Relaxed structures from a DFT study of a free-standing (100) film of 6 cation layers cut from polar orthorhombic (Pca21) HfO2; polar axis c, 1×2 cell, bare, doped with 1 Ta for Hf and 1 N for O per 51 Å² cell

They can include metastable forms, forms that only their symmetry keeps from distorting, and reference structures, such as a clean host or a free molecule. Many lattices were held, and may come from another functional. Learned potentials proposed many of the starting structures, and made any amorphous part.

A film (23 Hf, 1 N, 47 O and 1 Ta atoms), relaxed in r2SCAN+rVV10:
72
Lattice="5.0147 0 0 0 10.0762 0 0 0 29.3" pbc="T T F"
O 2.476 2.441 7.025
O 2.479 7.483 7.018
O 0.026 0.097 7.215
O 0.027 5.136 7.208
Hf 1.29 3.723 7.954
Hf 1.294 8.761 7.955
Hf 3.716 1.272 8.137
Hf 3.717 6.311 8.13
O 4.79 2.827 8.829
O 4.795 7.861 8.83
O 2.404 4.986 9.06
O 2.404 10.023 9.068
O 2.382 2.482 9.614
O 2.384 7.52 9.603
O 4.761 0.387 9.935
O 4.761 5.422 9.927
Hf 3.698 3.748 10.537
Hf 3.698 8.786 10.537
Hf 1.311 6.287 10.842
Hf 1.312 1.247 10.855
O 0.304 2.971 11.446
O 0.309 8.012 11.445
O 2.664 5.009 11.819
O 2.668 10.047 11.831
O 2.678 2.496 12.189
O 2.685 7.537 12.166
O 0.315 0.48 12.61
O 0.315 5.513 12.593
Hf 1.328 3.751 13.168
Hf 1.34 8.791 13.167
Hf 3.686 1.242 13.503
Hf 3.684 6.279 13.478
O 4.684 3.014 14.056
O 4.699 8.042 14.057
O 2.329 5.019 14.483
O 2.335 10.056 14.51
O 2.325 2.497 14.811
O 2.334 7.541 14.762
O 4.697 0.497 15.245
O 4.684 5.526 15.222
Hf 3.679 3.761 15.792
Hf 3.691 8.797 15.794
Hf 1.327 6.286 16.088
Hf 1.338 1.221 16.151
O 0.304 2.994 16.69
O 0.338 8.056 16.678
O 2.665 5.024 17.086
O 2.705 10.054 17.135
O 2.691 7.529 17.388
O 2.664 2.497 17.499
O 0.317 5.526 17.833
O 0.333 0.469 17.884
Hf 1.294 3.799 18.405
Hf 1.348 8.768 18.457
Hf 3.659 6.298 18.725
Hf 3.713 1.223 18.774
O 4.71 7.994 19.315
O 4.782 2.916 19.386
O 2.464 4.908 19.66
O 2.384 10.049 19.705
N 2.343 7.462 20.159
O 2.473 2.427 20.329
O 4.889 5.345 20.412
O 4.781 0.302 20.503
Hf 3.782 3.783 21.128
Hf 3.693 8.779 21.114
Ta 1.321 6.278 21.245
Hf 1.318 1.155 21.358
O 0.112 7.546 22.031
O 0.072 2.639 22.085
O 2.493 5.148 22.205
O 2.474 9.92 22.282

A film (23 Hf, 1 N, 47 O and 1 Ta atoms), relaxed in r2SCAN+rVV10:
72
Lattice="5.0147 0 0 0 10.0762 0 0 0 29.3" pbc="T T F"
O 2.473 2.437 7.026
O 2.473 7.474 7.02
O 0.022 0.092 7.214
O 0.022 5.129 7.212
Hf 1.286 3.717 7.958
Hf 1.288 8.754 7.955
Hf 3.712 1.266 8.137
Hf 3.711 6.304 8.133
O 4.786 2.82 8.833
O 4.787 7.856 8.829
O 2.399 4.98 9.066
O 2.4 10.017 9.065
O 2.377 2.475 9.613
O 2.378 7.513 9.604
O 4.756 0.38 9.934
O 4.755 5.417 9.932
Hf 3.692 3.742 10.54
Hf 3.693 8.78 10.537
Hf 1.307 6.28 10.847
Hf 1.305 1.242 10.854
O 0.298 2.967 11.45
O 0.304 8.007 11.443
O 2.66 5.003 11.828
O 2.661 10.042 11.827
O 2.671 2.491 12.186
O 2.68 7.531 12.169
O 0.308 0.474 12.606
O 0.311 5.511 12.601
Hf 1.323 3.746 13.171
Hf 1.334 8.785 13.166
Hf 3.68 1.238 13.499
Hf 3.677 6.274 13.485
O 4.678 3.011 14.061
O 4.689 8.039 14.051
O 2.322 5.014 14.498
O 2.329 10.051 14.501
O 2.319 2.495 14.804
O 2.327 7.532 14.767
O 4.689 0.491 15.236
O 4.677 5.528 15.234
Hf 3.67 3.762 15.796
Hf 3.689 8.786 15.79
Hf 1.327 1.221 16.136
Hf 1.328 6.276 16.107
O 0.295 2.997 16.694
O 0.345 8.053 16.668
O 2.667 5.015 17.12
O 2.696 10.05 17.113
O 2.699 7.517 17.396
O 2.65 2.498 17.479
O 0.324 0.462 17.861
O 0.31 5.532 17.856
Hf 1.287 3.794 18.423
Hf 1.356 8.766 18.434
Hf 3.707 1.237 18.731
Hf 3.653 6.285 18.772
O 4.698 8.027 19.294
O 4.775 2.895 19.372
O 2.361 0.007 19.66
O 2.385 4.955 19.713
N 2.376 7.533 20.19
O 2.436 2.432 20.292
O 4.753 0.269 20.473
O 4.808 5.345 20.455
Ta 3.675 8.76 21.032
Hf 3.76 3.761 21.161
Hf 1.306 1.131 21.311
Hf 1.353 6.195 21.313
O 4.89 7.694 21.977
O 0.072 2.556 22.071
O 2.533 9.84 22.191
O 2.538 4.949 22.28

A film (23 Hf, 1 N, 47 O and 1 Ta atoms), relaxed in r2SCAN+rVV10:
72
Lattice="5.0147 0 0 0 10.0762 0 0 0 29.3" pbc="T T F"
O 2.476 2.458 7.033
O 2.477 7.495 7.024
O 0.025 0.112 7.217
O 0.026 5.148 7.213
Hf 1.29 3.739 7.963
Hf 1.293 8.776 7.959
Hf 3.718 1.287 8.142
Hf 3.717 6.326 8.135
O 4.794 2.838 8.839
O 4.794 7.876 8.834
O 2.405 5.002 9.069
O 2.405 10.039 9.068
O 2.384 2.497 9.623
O 2.384 7.536 9.609
O 4.762 0.399 9.937
O 4.764 5.435 9.931
Hf 3.7 3.765 10.545
Hf 3.697 8.801 10.543
Hf 1.314 6.3 10.848
Hf 1.308 1.264 10.859
O 0.304 8.021 11.45
O 0.301 2.985 11.458
O 2.667 5.025 11.827
O 2.662 10.063 11.829
O 2.675 2.512 12.202
O 2.68 7.552 12.177
O 0.307 0.488 12.608
O 0.315 5.524 12.596
Hf 1.328 3.768 13.179
Hf 1.334 8.807 13.172
Hf 3.684 1.254 13.508
Hf 3.691 6.296 13.485
O 4.701 3.008 14.077
O 4.693 8.06 14.061
O 2.337 5.036 14.492
O 2.327 10.073 14.503
O 2.332 2.517 14.826
O 2.334 7.556 14.781
O 4.688 0.5 15.248
O 4.702 5.526 15.213
Hf 3.688 3.777 15.812
Hf 3.678 8.81 15.801
Hf 1.317 1.262 16.149
Hf 1.352 6.273 16.098
O 0.283 2.996 16.736
O 0.306 8.025 16.679
O 2.687 5.024 17.107
O 2.66 10.064 17.118
O 2.665 7.534 17.449
O 2.622 2.498 17.531
O 0.321 5.494 17.788
O 0.283 0.437 17.86
Hf 1.292 8.794 18.413
Hf 1.264 3.804 18.507
Hf 3.738 6.247 18.732
Hf 3.662 1.204 18.764
O 4.719 7.974 19.347
O 4.776 2.807 19.405
O 2.492 4.954 19.668
O 2.385 9.975 19.704
O 2.364 7.446 20.21
O 2.419 2.429 20.276
N 4.945 5.275 20.393
O 4.78 0.268 20.511
Hf 3.79 3.772 21.134
Hf 3.704 8.79 21.144
Ta 1.274 6.208 21.277
Hf 1.294 1.172 21.359
O 0.109 7.562 22.042
O 0.043 2.58 22.117
O 2.402 5.039 22.231
O 2.477 9.929 22.276

A film (23 Hf, 1 N, 47 O and 1 Ta atoms), relaxed in r2SCAN+rVV10:
72
Lattice="5.0147 0 0 0 10.0762 0 0 0 29.3" pbc="T T F"
O 2.457 2.471 7.02
O 2.454 7.505 7.015
O 0.005 0.125 7.207
O 0.004 5.161 7.208
Hf 1.27 8.787 7.949
Hf 1.271 3.751 7.953
Hf 3.697 1.299 8.13
Hf 3.695 6.338 8.128
O 4.773 2.851 8.829
O 4.767 7.892 8.822
O 2.382 5.015 9.063
O 2.383 10.052 9.057
O 2.363 2.51 9.607
O 2.357 7.55 9.599
O 4.74 0.413 9.927
O 4.74 5.452 9.926
Hf 3.679 3.776 10.535
Hf 3.671 8.814 10.531
Hf 1.288 1.278 10.846
Hf 1.294 6.312 10.842
O 0.287 3.005 11.444
O 0.279 8.034 11.438
O 2.648 5.037 11.823
O 2.639 10.074 11.819
O 2.66 2.526 12.18
O 2.656 7.562 12.165
O 0.288 0.505 12.594
O 0.298 5.546 12.597
Hf 1.318 3.788 13.165
Hf 1.3 8.812 13.156
Hf 3.663 1.266 13.489
Hf 3.668 6.311 13.486
O 4.646 8.088 14.048
O 4.684 3.033 14.056
O 2.292 0.01 14.485
O 2.319 5.048 14.5
O 2.322 2.537 14.792
O 2.279 7.563 14.759
O 4.649 0.524 15.231
O 4.674 5.575 15.233
Hf 3.678 3.802 15.79
Hf 3.618 8.809 15.787
Hf 1.296 1.277 16.082
Hf 1.349 6.306 16.143
O 0.287 3.002 16.682
O 0.302 8.107 16.656
O 2.638 0.038 17.08
O 2.666 5.021 17.119
O 2.642 2.501 17.488
N 2.632 7.592 17.521
O 0.289 0.408 17.821
O 0.276 5.477 17.82
Ta 1.315 8.796 18.307
Hf 1.276 3.781 18.425
Hf 3.662 1.187 18.745
Hf 3.678 6.258 18.761
O 4.999 7.883 19.343
O 4.791 2.82 19.355
O 2.355 9.872 19.616
O 2.422 4.914 19.686
O 2.463 2.337 20.251
O 4.767 0.276 20.44
O 2.648 7.335 20.387
O 4.857 5.261 20.462
Hf 3.768 3.711 21.147
Hf 3.802 8.766 21.211
Hf 1.294 1.131 21.332
Hf 1.367 6.143 21.358
O 0.078 2.546 22.092
O 0.149 7.614 22.093
O 2.516 9.935 22.248
O 2.521 4.835 22.285

A film (23 Hf, 1 N, 47 O and 1 Ta atoms), relaxed in r2SCAN+rVV10:
72
Lattice="5.0147 0 0 0 10.0762 0 0 0 29.3" pbc="T T F"
O 2.455 2.442 7.026
O 2.457 7.483 7.023
O 0.005 0.098 7.217
O 0.006 5.136 7.211
Hf 1.27 3.724 7.957
Hf 1.271 8.761 7.959
Hf 3.695 1.272 8.138
Hf 3.697 6.311 8.133
O 4.77 2.826 8.833
O 4.772 7.863 8.835
O 2.385 4.987 9.06
O 2.384 10.024 9.068
O 2.36 2.483 9.615
O 2.361 7.522 9.608
O 4.74 0.387 9.937
O 4.742 5.422 9.93
Hf 3.676 3.75 10.54
Hf 3.673 8.789 10.541
Hf 1.288 6.29 10.847
Hf 1.287 1.252 10.857
O 0.282 2.975 11.451
O 0.28 8.011 11.452
O 2.641 5.013 11.817
O 2.64 10.05 11.831
O 2.658 2.5 12.191
O 2.659 7.541 12.174
O 0.287 0.482 12.609
O 0.292 5.515 12.601
Hf 1.311 3.757 13.171
Hf 1.311 8.796 13.17
Hf 3.662 1.244 13.507
Hf 3.667 6.287 13.483
O 4.672 3.014 14.07
O 4.671 8.049 14.068
O 2.316 5.031 14.476
O 2.304 10.061 14.507
O 2.304 2.512 14.807
O 2.302 7.543 14.766
O 4.661 0.505 15.246
O 4.659 5.544 15.248
Hf 3.659 3.778 15.796
Hf 3.659 8.783 15.812
Hf 1.303 1.24 16.123
Hf 1.325 6.314 16.109
O 0.268 2.999 16.727
O 0.344 8.091 16.682
O 2.546 4.961 17.076
O 2.666 10.074 17.112
O 2.624 2.491 17.485
N 2.728 7.488 17.488
O 0.299 0.452 17.852
O 0.149 5.507 17.857
Hf 1.285 3.779 18.445
Hf 1.349 8.802 18.424
Hf 3.694 1.238 18.723
Ta 3.664 6.364 18.714
O 4.744 2.889 19.379
O 4.823 7.825 19.391
O 2.432 5.097 19.596
O 2.409 10.055 19.691
O 2.355 2.536 20.206
O 2.46 7.525 20.246
O 4.826 0.273 20.443
O 4.842 5.305 20.474
Hf 3.732 3.792 21.146
Hf 3.719 8.867 21.194
Hf 1.289 1.228 21.316
Hf 1.279 6.285 21.328
O 5.007 2.588 22.089
O 0.036 7.687 22.108
O 2.461 4.975 22.218
O 2.486 10.044 22.277

A film (23 Hf, 1 N, 47 O and 1 Ta atoms), relaxed in r2SCAN+rVV10:
72
Lattice="5.0147 0 0 0 10.0762 0 0 0 29.4" pbc="T T F"
O 2.643 1.594 6.991
O 2.642 6.632 6.989
O 0.168 4.309 7.226
O 0.169 9.35 7.223
Hf 1.39 2.829 7.899
Hf 1.389 7.868 7.896
Hf 3.863 0.456 8.138
Hf 3.861 5.495 8.138
O 2.628 4.052 8.752
O 2.629 9.09 8.75
O 4.955 2 9.065
O 4.953 7.038 9.059
O 2.429 1.641 9.605
O 2.427 6.679 9.601
O 4.755 4.667 9.98
O 4.76 9.702 9.975
Hf 3.549 3.104 10.51
Hf 3.549 8.143 10.505
Hf 1.031 0.851 10.889
Hf 1.036 5.885 10.889
O 2.26 4.345 11.396
O 2.266 9.392 11.396
O 4.992 2.41 11.836
O 4.994 7.444 11.83
O 2.509 1.964 12.228
O 2.512 7.008 12.213
O 0.202 0.025 12.683
O 0.217 5.067 12.694
Hf 1.431 3.489 13.17
Hf 1.434 8.537 13.162
Hf 3.931 1.267 13.585
Hf 3.938 6.316 13.569
O 2.721 4.747 14.044
O 2.706 9.79 14.07
O 4.997 2.825 14.536
O 5.003 7.862 14.525
O 2.464 7.407 14.843
O 2.463 2.374 14.884
O 4.759 0.439 15.365
O 4.722 5.505 15.385
Hf 3.531 3.923 15.829
Hf 3.536 8.93 15.854
Hf 1.02 1.692 16.242
Hf 1.06 6.758 16.221
O 2.275 0.155 16.738
O 2.169 5.111 16.708
O 4.959 3.232 17.196
O 0.019 8.28 17.168
O 2.471 2.787 17.596
N 2.573 7.773 17.581
O 0.193 0.831 18.009
O 0.131 5.913 18.038
Hf 1.406 4.333 18.516
Hf 1.455 9.339 18.487
Ta 3.89 7.134 18.829
Hf 3.919 2.057 18.88
O 2.741 5.607 19.382
O 2.688 0.535 19.458
O 4.982 8.529 19.731
O 5.011 3.543 19.798
O 2.476 3.235 20.323
O 2.501 8.215 20.331
O 4.825 6.166 20.641
O 4.841 1.118 20.654
Hf 3.61 4.723 21.257
Hf 3.577 9.784 21.26
Hf 1.054 2.361 21.494
Hf 1.054 7.375 21.487
O 2.288 0.905 22.193
O 2.271 5.9 22.162
O 4.813 3.588 22.411
O 4.833 8.64 22.373

A film (23 Hf, 1 N, 47 O and 1 Ta atoms), relaxed in r2SCAN+rVV10:
72
Lattice="5.0147 0 0 0 10.0762 0 0 0 29.3" pbc="T T F"
O 2.501 2.503 6.998
O 2.497 7.536 7.002
O 0.048 0.156 7.191
O 0.049 5.193 7.19
Hf 1.316 3.781 7.934
Hf 1.312 8.817 7.934
Hf 3.736 1.331 8.111
Hf 3.74 6.368 8.113
O 4.816 2.881 8.808
O 4.81 7.924 8.809
O 2.425 0.005 9.041
O 2.429 5.043 9.042
O 2.406 2.537 9.585
O 2.4 7.581 9.589
O 4.78 0.446 9.912
O 4.786 5.48 9.906
Hf 3.73 3.798 10.511
Hf 3.711 8.852 10.515
Hf 1.327 1.308 10.833
Hf 1.332 6.34 10.827
O 0.349 3.042 11.425
O 0.308 8.061 11.428
O 2.676 0.029 11.812
O 2.705 5.07 11.795
O 2.731 2.552 12.145
O 2.685 7.602 12.159
O 0.328 0.551 12.59
O 0.358 5.573 12.579
Hf 1.396 3.792 13.147
Hf 1.338 8.861 13.149
Hf 3.723 6.351 13.425
Hf 3.671 1.302 13.511
O 4.715 3.097 14.029
O 4.722 8.071 14.038
O 2.382 5.103 14.44
O 2.343 0.013 14.492
O 2.36 7.58 14.788
N 2.378 2.594 14.866
O 4.723 0.485 15.197
O 4.715 5.491 15.176
Ta 3.685 3.788 15.667
Hf 3.715 8.833 15.778
Hf 1.348 1.246 16.127
Hf 1.368 6.266 16.072
O 0.081 2.956 16.685
O 0.298 7.974 16.654
O 2.695 4.896 17.012
O 2.64 9.999 17.102
O 2.64 7.439 17.472
O 2.435 2.372 17.651
O 0.225 0.355 17.822
O 0.316 5.482 17.779
Hf 1.265 8.754 18.404
Hf 1.197 3.762 18.465
Hf 3.697 6.196 18.741
Hf 3.637 1.138 18.789
O 4.758 2.767 19.384
O 4.776 7.833 19.362
O 2.438 4.854 19.641
O 2.356 9.903 19.699
O 2.442 7.353 20.241
O 2.463 2.3 20.387
O 4.872 5.178 20.376
O 4.774 0.193 20.482
Hf 3.756 3.662 21.18
Hf 3.72 8.7 21.169
Hf 1.307 6.121 21.331
Hf 1.29 1.053 21.394
O 0.057 2.503 22.124
O 0.028 7.502 22.077
O 2.528 4.875 22.257
O 2.467 9.815 22.302

A film (23 Hf, 1 N, 47 O and 1 Ta atoms), relaxed in r2SCAN+rVV10:
72
Lattice="5.0147 0 0 0 10.0762 0 0 0 29.3" pbc="T T F"
O 2.48 2.404 7.033
O 2.485 7.451 7.025
O 0.031 0.064 7.225
O 0.031 5.102 7.219
Hf 1.294 3.686 7.963
Hf 1.299 8.726 7.964
Hf 3.72 1.238 8.147
Hf 3.719 6.277 8.137
O 4.791 2.795 8.838
O 4.798 7.827 8.838
O 2.407 4.952 9.065
O 2.409 9.989 9.079
O 2.382 2.448 9.622
O 2.386 7.486 9.608
O 4.766 0.355 9.945
O 4.76 5.39 9.939
Hf 3.7 3.714 10.544
Hf 3.704 8.75 10.543
Hf 1.311 6.253 10.849
Hf 1.318 1.208 10.868
O 0.31 2.941 11.457
O 0.315 7.978 11.454
O 2.663 4.977 11.821
O 2.68 10.011 11.843
O 2.688 2.467 12.195
O 2.695 7.499 12.159
O 0.33 0.454 12.618
O 0.326 5.493 12.621
Hf 1.338 3.728 13.167
Hf 1.344 8.736 13.189
Hf 3.694 1.199 13.493
Hf 3.669 6.281 13.492
O 4.65 8.06 14.049
O 4.707 2.974 14.081
O 2.415 4.938 14.488
O 2.329 10.034 14.503
O 2.345 2.456 14.812
N 2.266 7.454 14.834
O 4.688 0.449 15.24
O 4.828 5.497 15.245
Hf 3.696 3.711 15.794
Hf 3.646 8.748 15.785
Hf 1.323 1.193 16.107
Ta 1.368 6.294 16.076
O 0.314 2.939 16.704
O 0.258 7.88 16.715
O 2.636 5.045 17.024
O 2.649 10.015 17.12
O 2.687 2.492 17.469
O 2.601 7.481 17.5
O 0.271 0.382 17.833
O 0.284 5.434 17.839
Hf 1.287 3.739 18.432
Hf 1.285 8.777 18.461
Hf 3.683 1.19 18.749
Hf 3.708 6.245 18.747
O 4.785 2.836 19.374
O 4.742 7.907 19.381
O 2.415 4.952 19.645
O 2.373 9.997 19.687
O 2.414 2.421 20.233
O 2.391 7.468 20.25
O 4.812 5.295 20.449
O 4.783 0.261 20.463
Hf 3.718 3.753 21.148
Hf 3.7 8.795 21.175
Hf 1.277 1.176 21.335
Hf 1.28 6.21 21.349
O 0.021 2.583 22.089
O 0.007 7.609 22.096
O 2.478 4.922 22.255
O 2.458 9.97 22.275

A film (23 Hf, 1 N, 47 O and 1 Ta atoms), relaxed in r2SCAN+rVV10:
72
Lattice="5.0147 0 0 0 10.0762 0 0 0 29.4" pbc="T T F"
O 2.655 1.595 6.993
O 2.657 6.635 6.988
O 0.183 4.316 7.234
O 0.181 9.352 7.228
Hf 1.401 2.83 7.902
Hf 1.403 7.868 7.898
Hf 3.875 0.46 8.142
Hf 3.87 5.498 8.143
O 2.643 4.049 8.753
O 2.641 9.092 8.753
O 4.96 2.009 9.065
O 4.964 7.042 9.062
O 2.436 1.638 9.609
O 2.435 6.681 9.596
O 4.758 4.675 9.994
O 4.772 9.71 9.981
Hf 3.562 3.1 10.51
Hf 3.561 8.147 10.503
Hf 1.051 0.841 10.905
Hf 1.044 5.891 10.892
O 2.269 4.346 11.388
O 2.283 9.388 11.409
O 5.012 2.416 11.845
O 5.006 7.455 11.837
O 2.53 1.972 12.229
O 2.531 7.005 12.19
O 0.226 0.028 12.699
O 0.265 5.098 12.725
Hf 1.457 3.506 13.166
Hf 1.454 8.513 13.188
Hf 3.961 1.278 13.577
Hf 3.92 6.346 13.562
O 2.82 4.7 14.032
O 2.722 9.81 14.056
O 0.015 2.837 14.546
O 4.973 7.874 14.528
O 2.496 2.374 14.9
N 2.408 7.359 14.899
O 4.778 0.44 15.356
O 4.829 5.524 15.401
Hf 3.572 3.911 15.831
Hf 3.526 8.922 15.805
Hf 1.047 1.677 16.23
Ta 1.075 6.758 16.171
O 2.289 0.136 16.747
O 2.233 5.198 16.669
O 0.022 8.214 17.117
O 5.006 3.224 17.186
O 2.529 2.823 17.565
O 2.506 7.802 17.575
O 0.215 0.829 18.014
O 0.267 5.905 18
Hf 1.448 4.347 18.507
Hf 1.468 9.386 18.514
Hf 3.956 2.088 18.894
Hf 3.965 7.11 18.882
O 2.733 0.541 19.442
O 2.774 5.542 19.405
O 0.068 3.549 19.798
O 0.049 8.589 19.773
O 2.546 8.231 20.331
O 2.558 3.186 20.353
O 4.886 6.172 20.64
O 4.876 1.139 20.655
Hf 3.654 4.727 21.261
Hf 3.643 9.771 21.261
Hf 1.109 2.351 21.509
Hf 1.106 7.395 21.496
O 2.325 0.871 22.19
O 2.332 5.92 22.166
O 4.875 3.596 22.412
O 4.866 8.631 22.401
